First-principles data

- the transition state of the gas-phase reaction Ru(cyclo[CHCHCHCHN])(EtCp) + Si(OH)(OSiH3)3 → Ru(EtCp)(OH) + Si(OSiH3)3(cyclo[NCHCHCHCH]), singlet path; second reactant: a molecular model of a lone silanol; surface modeled: silica: ωB97X-D3(BJ) absolute value of the imaginary frequency 117 1/cm, sum of Hirshfeld atomic charges Σq over the fragment from reactant 1 0.30 e
- Ge-I, substitutional Pt impurity (PtGe), N↑ − N↓ equivalent to 1 μB at q = -1 and 0 μB at q = -2: r2SCAN meta-GGA (remark: the spin is unsure; one charge would lose its carrier to a band; such values missed their lab check) relaxation energy in charge state -1, from the equilibrium geometry of charge state -2 0.05 eV, S (q = -1, from the q = -2 geometry) 4.8, energy of the effective phonon mode at charge -1, 1D configuration coordinate for the -1/-2 transition 10 meV, relaxation energy in charge state -2, from the equilibrium geometry of charge state -1 0.06 eV, S (q = -2, from the q = -1 geometry) 5.1, energy of the effective phonon mode at charge -2, 1D configuration coordinate for the -1/-2 transition 11 meV
- perovskite SrHfO$_{3}$ with 2 Ta substituting for Hf and 1 Sr vacancy per 8 formula units, lowest-energy configuration found, zero stress, space group P1, pseudocubic axes a ≤ b ≤ c, single-domain response at 0 K and constant strain: r2SCAN+rVV10 with PBEsol's Born charges and ε∞ (remark: this method missed its lab check; the cell is polar, so this may be a frozen ferroelectric's response) minimum principal static relative permittivity 30.2, middle principal value of the diagonalised static permittivity tensor 33.8, maximum static dielectric eigenvalue ε$_{max}$ 38.4
- a-In–Ga–Zn–O with cation ratio In:Ga:Zn = 5:1:6, In atom (bonded to 6 O and 1 H; to 6 O without the defect; 2.23 Å from the defect) at interstitial H (charge -1; as H on metal; nearest metals Zn at 1.9 Å, In at 2.0 Å, In at 2.2 Å, Zn at 3.2 Å and Ga at 3.3 Å): r2SCAN meta-GGA (remark: not checked against measurements; a learned potential made the glass; usually not the lowest form at this charge; without the cell's charged background, about 0.2 eV higher per unit of positive charge; with the core hole its sign may differ) ΔE$_{B}$(In 1s, initial state) with respect to the pristine-film In average 0.45 eV, initial-state ΔBE(In 1s) vs. the same atom without the defect -0.08 eV
- reaction MoF$_{5}$(g) + SiH$_{4}$(g) → Mo(SiH$_{3}$)F$_{4}$(g) + HF(g): ωB97M-V//ωB97X-D3(BJ) (remark: not checked against measurements) enthalpy change of the reaction at 298 K 63.7 kJ/mol, reaction Gibbs energy Δ$_{r}$G at 100 °C and 1 bar 58.8 kJ/mol, reaction Gibbs energy Δ$_{r}$G at 200 °C and 1 bar 57.3 kJ/mol, reaction Gibbs energy Δ$_{r}$G at 300 °C and 1 bar 55.7 kJ/mol, reaction Gibbs energy Δ$_{r}$G at 400 °C and 1 bar 53.8 kJ/mol
- hydrogenated amorphous silicon carbide (SiC:H) with 42% H (modelled as Si40C44H60), reaction Si-H + H2O → Si-OH + H2 of one molecule with one Si-H bond, at one 1.48 Å bond picked as typical, with the attacked Si bonded to H at 1.48, C at 1.87, C at 1.89 and C at 1.90 Å, and the leaving H to 1 Si: r2SCAN on r2SCAN+rVV10 geometries (remark: the same calculation in r2SCAN+rVV10 missed its lab check on reaction energies; the glass is a bond-switching model) reaction energy (relative to the gas-phase molecule and pristine glass, by-product in the gas phase, negative if exothermic) -0.64 eV
- gas-phase reaction AlH3(NMe3) → AlH(NMe3) + H2: transition-state theory on ωB97M(2)//PBE0-D3(BJ) (remark: not checked against measurements) decadic logarithm of k∞ in s⁻¹ at a temperature of 200 °C -17.4, decadic logarithm of k∞ in s⁻¹ at a temperature of 300 °C -11.9, decadic logarithm of k∞ in s⁻¹ at a temperature of 400 °C -8.0
- amorphous Ga-Zn oxide (Ga:Zn = 1:1), Zn atom (bonded to 4 O; 2.12 Å from the defect) at an O vacancy (charge +2; the missing O was bonded to 1 Ga and 2 Zn; nearest metals Ga at 1.8 Å, Zn at 2.1 Å, Zn at 2.2 Å, Ga at 3.2 Å and Zn at 3.5 Å): HSE06 on r2SCAN geometries (remark: such values missed their lab check; a learned potential made the glass; the sign means little, as η is near 1) ⁶⁷Zn NQCC (C_Q) -20.1 MHz
- loss of one I atom from adsorbed SiClI$_{2}$ to the surface, forming SiClI* and I*, on Si-terminated TiSi$_{2}$ (C54) (111): RPBE//rev-vdW-DF2 energy barrier for the surface reaction from the adsorbed initial state 0.05 eV
- N occupying the oxygen site in amorphous 3:2:1 In-Ga-Zn oxide, O site originally coordinated by Ga (1.97 Å) and three In (2.12, 2.19, 2.22 Å), E$_{F}$ at the CBM, referenced to ½N$_{2}$ and ½O$_{2}$: HISS (remark: a learned potential made the glass; not checked against measurements, and a related check on crystals missed; one site in one model) formation energy of the defect in the +1 charge state 6.39 eV, formation energy of the defect in the -1 charge state 3.90 eV
- W5Si3 [I4/mcm], stoichiometric crystal: r2SCAN + transition-state theory with r2SCAN vibrations (remark: this method missed its lab check on diffusion in compounds; leaves out a mechanism that could be faster; a lower path may exist) activation energy for net-transport (non-tracer) diffusion of whole formula units along the c axis at 300 °C 3.50 eV, log10 of the mass-transport (not tracer) diffusion coefficient of whole formula units in cm²/s at 100 °C along the c axis -48.2, log10 of the mass-transport (not tracer) diffusion coefficient of whole formula units in cm²/s at 300 °C along the c axis -31.7, log10 of the mass-transport (not tracer) diffusion coefficient of whole formula units in cm²/s at 400 °C along the c axis -27.2, D$_{0}$,c(formula unit), net transport, not tracer 0.1 cm²/s, diffusional activation volume, net transport of stoichiometric formula units rather than tracer, c direction 0.45 atomic volumes
- [NbO(OH)(H2O)4]²⁺ dissolved in water, octahedral structure, 2S + 1 = 1: B3LYP-D4/C-PCM with 12 explicit outer waters average niobium–oxo bond length 1.728 Å, mean Nb–OH bond distance 1.898 Å, mean niobium–oxygen distance for inner-sphere water ligands 2.168 Å, average number of hydrogen bonds donated to outer-sphere water molecules 9, mean count of accepted hydrogen bonds from outer-sphere water 1.5
- amorphous InGaZnO4, O atom (bonded to 1 Ga and 2 Zn; 3.41 Å from the defect) at interstitial H (charge +1; as a hydroxyl; nearest metals Zn at 2.3 Å, Ga at 2.5 Å, Zn at 2.6 Å, Ga at 2.7 Å and Zn at 3.4 Å): HSE06 on r2SCAN geometries (remark: such values missed their lab check; a learned potential made the glass) nuclear quadrupole coupling constant C_Q of ¹⁷O 5.30 MHz
- wurtzite ZnO [#186], Li–N complex (LiZn–NO), trigonal C_3v center, charge q = -1: HSE06 at r2SCAN's lattice average distance between the defect N atom and 3 neighboring Zn atoms 1.925 Å, average distance between the defect Li atom and 3 neighboring O atoms 1.921 Å
- wurtzite-phase Al$_{0.67}$Sc$_{0.33}$N(0001) layer between two molybdenum (110) contacts held at the same potential, 8 cation planes thick, ordered alloy with zigzag chains of the rarer cation, bcc Mo strained to fit the film, abrupt single-domain model, with 1 N added for each outermost cation at its top interface: LDA on r2SCAN+rVV10 geometries (remark: not checked against measurements; an electrode reconstructed; such voltages were far off in lab checks, mostly with the wrong sign) V$_{bi}$ at D = 0 (top electron barrier minus bottom) 0.81 V
- fluorite CoSi2(110) with a flat, clean surface, minimal surface repeat unit: LAK + Boltzmann transport (remark: the same calculation in r2SCAN missed its lab check on pure metals; the bare face reconstructs in a wider cell) diffuse scattering fraction 1 - p (0 for specular scattering) 0.247, ⟨Δρ·d⟩ per surface, average over current directions, thick film 4.35 μΩ cm nm, (ρ$_{film}$ − ρ$_{0}$)·t/2 for a thick film with two identical surfaces, j ∥ [1$\bar{1}$0] 0.91 μΩ cm nm, (ρ$_{film}$ − ρ$_{0}$)·t/2 for a thick film with two identical surfaces, j ∥ [001] 7.79 μΩ cm nm, diffuse scattering fraction 1 - p before relaxation (0 for specular scattering) 0.226, fully diffuse value of one surface's contribution to (ρ − ρ$_{0}$)d in a thick film 17.57 μΩ cm nm